Computed values

Formula, Space group, Functional, Theoretical band gap [eV]
Ti2GeO6, P321, HSE06, 3.97